Calculated properties

When gaseous RhCp(CO)(SMe2) (name: carbonyl(cyclopentadienyl)(dimethyl sulfide)rhodium) is calculated with G0W0@ωB97X-D3(BJ)//ωB97X-D3(BJ) (remark: not checked against measurements), the IE of occupied level 19, numbered from the top with degenerate levels merged is 17.7 eV, the IE of occupied level 20, numbered from the top with degenerate levels merged is 17.9 eV, the IE of occupied level 21, numbered from the top with degenerate levels merged is 20.2 eV, the IE of occupied level 22, numbered from the top with degenerate levels merged is 22.2 eV, the IE of occupied level 23, numbered from the top with degenerate levels merged is 23.2 eV and the IE of occupied level 24, numbered from the top with degenerate levels merged is 25.5 eV.

When an O vacancy with added Cl near the Al2O3/Si(001) interface (0.2 Å inside the amorphous Al2O3 layer from interface 1, the top (001) Si face) is calculated with HSE06 (remark: one site in one model; this method missed its lab check), the (+1/-1) charge transition level above the Si VBM is 1.03 eV.

We ran transition-state theory on r²SCAN+rVV10 on the reaction Al(CH3)3(g) + H* → Al(CH3)2* + CH4(g) (exchange with a surface group; the molecule's C atom bonds to the surface group's H atom, and the rest of the molecule stays on the surface) at a surface In atom on H-terminated InN(0001) (0.75 ML H coverage, 1.30 nm² surface cell) (remark: not checked against measurements; a carrier lies partly on the slab's underside; the barrier may be largely the molecule's release from another site) and found that its log10(rate/s⁻¹) per free site from the gas at 1 Torr, 400 °C is -0.4, its log10(rate/s⁻¹) per free site from the gas at 1 Torr, 550 °C is -0.3, its log10(rate/s⁻¹) per free site from the gas at 1 Torr, 700 °C is -0.3, its log10[k(400 °C)/s⁻¹], starting from the adsorbed state is 4.0, its log10[k(550 °C)/s⁻¹], starting from the adsorbed state is 5.6 and its log10[k(700 °C)/s⁻¹], starting from the adsorbed state is 6.6.

We ran rev-vdW-DF2 on atomic Cl adsorbed on Al/Rh-terminated RhAl(110) precovered with 6.9 Al(CH3) per nm² (slab area 1.01 × 10⁻¹⁴ cm² per cell) (remark: this method missed its lab check on clean surfaces; the layer rearranges into a higher form than its reference, and a lower one may exist) and found that its chemisorption or physisorption energy (negative if bound) is -2.76 eV and its adsorption energy relative to that on the clean surface (positive = destabilized) is 0.79 eV.

When Si on Al's site next to a vacancy of Al in wurtzite AlN in P63mc (charge -1, spin 1/2, about C1 symmetry, nucleus: N with 4 Al at 1.89 to 1.90 Å, 2.9 Å from the atom with the most spin) is calculated with DD-PBE0 on HSE06 geometries, the ¹⁴N isotropic hyperfine coupling constant is 4.19 MHz, the axial part b of the ¹⁴N hyperfine interaction (A∥ = a_iso + 2b) is 1.93 MHz, the ¹⁴N nuclear quadrupole coupling constant is 0.07 MHz and the net unpaired spin inside the atomic Voronoi polyhedron is 0.033 electrons.

When antipolar orthorhombic (Pbca) HfO2 with Si on 6.25% of the cation sites and Sn on 6.25% of the cation sites (stress-free, one quasi-random Hf28Si2Sn2O64 cell) is calculated with r²SCAN+rVV10 (remark: not checked against measurements; the polar phase is strongly distorted), the relative energy (polar Pca2_1 phase = 0) is 19.8 meV per formula unit.

We ran HSE06 on r²SCAN geometries on an O atom (bonded to 1 In, 1 Ga and 1 Zn; 3.00 Å from the defect) at an O vacancy (charge 0; the missing O was bonded to 1 In and 2 Ga; nearest metals Ga at 1.3 Å, In at 1.9 Å, Ga at 2.0 Å, Zn at 3.3 Å and Ga at 3.4 Å) in amorphous multicomponent oxide with In, Ga and Zn cations in a mole ratio of 1:4:1 (remark: such values missed their lab check; a learned potential made the glass) and found that its electric quadrupole coupling constant C_Q of the O-17 nucleus is 5.41 MHz.

When an In atom (bonded to 6 O; 3.83 Å from the defect) at interstitial H (charge -1; as a hydroxyl; nearest metals Zn at 2.1 Å, Zn at 2.4 Å, In at 2.7 Å, In at 2.8 Å and In at 2.9 Å) in In-Zn-O in the amorphous phase (In:Zn at. ratio 2:1) is calculated with HSE06 on r²SCAN geometries (remark: such values missed their lab check, which had only other elements; a learned potential made the glass; it may ionize in a larger cell; metals trap two of the electrons, and in HSE06 such forms are almost never as stable as charge +1), the indium-115 quadrupolar coupling C_Q is 130 MHz.

When a surface In atom (bonded to 5 O, and to N of the adsorbate; 1.1 Å below the adsorbate-free surface's top heavy atom) beside the adsorbed product of the step O-Sn(NMe2)3* + H2O → O-Sn(NMe2)2(OH)* + HNMe2 (earlier: Sn(NMe2)4 binds at O-H and loses NMe2 as HNMe2) on hydroxylated bixbyite In2O3(111), with 3.4 bridging OH per nm² (coverage 0.56 per nm²) is calculated with HSE06 ΔSCF on r²SCAN+rVV10 geometries (remark: its lab check passed, but had no case like this; the product may have lower forms), the In 3d5/2 binding energy shift relative to the substrate peak is 0.10 eV.

We ran r2SCAN on an O atom (bonded to 3 In and 1 Ga; 3.77 Å from the defect) at interstitial H (charge +1; as a hydroxyl; nearest metals Zn at 2.5 Å, In at 2.7 Å, In at 2.8 Å, In at 2.8 Å and In at 3.4 Å) in amorphous In-Ga-Zn oxide (In:Ga:Zn = 10:1:1) (remark: such values missed their lab check; a learned potential made the glass) and found that its electric quadrupole coupling constant C_Q of the O-17 nucleus is 3.28 MHz and its EFG tensor asymmetry is 0.45.

We ran PBEsol on the band of the bend of OH bonded to Si (mixed with the Si-O stretch of OH bonded to Si; motion of the slab's own bonds; the lower in wavenumber of 2 such; 3 modes per cell) at the reacting site after the step B-O-H* + HfCl4 → B-O-HfCl3* + HCl (earlier: BCl3 binds at O-H and loses Cl as HCl, then H2O replaces the grafted group's Cl with OH, releasing HCl (twice)) on α-cristobalite SiO2(101) surface with 4.9 single silanol groups per nm² (computational cell 1.6 nm² in area) (remark: not checked against measurements; the product may have lower forms; rough, from few k-points) and found that its I_IR per cell (in-plane, x + y) is 390 km/mol.

We ran r2SCAN on Sb on a Si site at the Si-terminated NiSi2(111)/Ti-terminated TiN(111) coincidence interface (substituting on the most compressed Si site, one solute atom per 0.88 nm², matched at 7:12 surface cells, rotated by 10.9°, TiN strained by -2.8% and -2.8%) (remark: not checked against measurements; an idealized interface, with no sites tried inside the TiN) and found that its bulk-to-segregation-site energy difference for the solute, substitutional in bulk NiSi2 as reference (negative = exothermic segregation) is -0.21 eV.

We ran r2SCAN on a Ga atom (bonded to 4 O; 2.90 Å from the defect) at an O vacancy holding one H (charge +1; as H on metal; the missing O was bonded to 4 In; nearest metals In at 2.2 Å, In at 2.4 Å, In at 2.6 Å, In at 2.7 Å and Ga at 2.9 Å) in In-Ga-O in the amorphous phase (In:Ga at. ratio 3:1) (remark: not checked against measurements; a learned potential made the glass; without the cell's charged background, about 0.2 eV higher per unit of positive charge; with the core hole its sign may differ) and found that its Ga 1s XPS binding energy shift (initial-state approximation) referenced to the mean of all Ga sites in the defect-free film is 0.14 eV and its Ga 1s binding energy shift without final-state effects, relative to the same atom in the absence of the defect is -0.03 eV.

When Zr-site Y neighboring O-site C in monoclinic ZrO2 in P21/c, #14 (charge 0, spin 1/2, on the O site with 3 Zr at a mean 2.09 Å, about C1 symmetry, nucleus: O with 3 Zr at 2.04 to 2.15 Å, 2.74 Å from the atom with the most spin) is calculated with r²SCAN on HSE06 geometries (remark: in a test radical the isotropic part was over 25% off the all-electron value), the ¹⁷O isotropic hyperfine coupling constant is -10.1 MHz and the anisotropic part b of the ¹⁷O hyperfine interaction (A∥ = a_iso + 2b) is -4.17 MHz.

We ran r2SCAN on cleavage on the (310) plane of C in Fd-3m, #227 (cut within an atomic layer, leaving some of its atoms on each side) (remark: this cut was chosen for its relaxed work, and a flat one may break fewer bonds) and found that its rigid decohesion energy at an opening of 0.15 Å is 0.769 J m⁻², its rigid decohesion energy at an opening of 0.3 Å is 2.681 J m⁻², its rigid decohesion energy at an opening of 0.45 Å is 5.237 J m⁻², its rigid decohesion energy at an opening of 0.56 Å is 7.302 J m⁻², its rigid decohesion energy at an opening of 0.6 Å is 8.066 J m⁻² and its rigid decohesion energy at an opening of 0.8 Å is 11.434 J m⁻².

When H_i near the SiO2/Al0.25Ga0.75N interface, both polar faces of Al0.25Ga0.75N (interface 1, a-SiO2 on the metal face of Al0.25Ga0.75N(0001), 3.6 Å into the SiO2, charge +1: bonded to 1 O, charge -1: bonded to 1 Si) is calculated with HSE06 (remark: one site in one model; the defect moves or rebonds away from this site), the total spin moment in charge state 0 is 1 μ_B, the shortest bond length of the H atom, to Si, charge state 0 is 1.465 Å, the q_IAO(H), charge state 0 is -0.18 e and the Hirshfeld spin moment of the O atom carrying the most spin, charge state 0 is 0.66 μ_B.